formula; case; functional; remark; result
B67N9Si24 glass (mass density 2.292 g cm⁻³); -; r2SCAN+rVV10; a learned potential made the glass; "isochoric specific heat capacity from harmonic phonons at 100 K 0.235 J/g·K; isochoric specific heat capacity from harmonic phonons at 150 K 0.447 J/g·K; isochoric specific heat capacity from harmonic phonons at 200 K 0.647 J/g·K; isochoric specific heat capacity from harmonic phonons at 250 K 0.820 J/g·K; isochoric specific heat capacity from harmonic phonons at 300 K 0.962 J/g·K; isochoric specific heat capacity from harmonic phonons at 400 K 1.17 J/g·K"
Na22.22O55.56Si22.22 glass; Cr substitutional on Si (Cr_Si); HSE; "this method failed its lab check; a learned potential made the glass; HSE06 spreads holes too much in silica"; "standard deviation of the (+1/0) trap level above E_V among sites 0.58 eV; standard deviation of the (0/-1) trap level above E_V among sites 0.45 eV; standard deviation of the (-1/-2) trap level above E_V among sites 0.46 eV"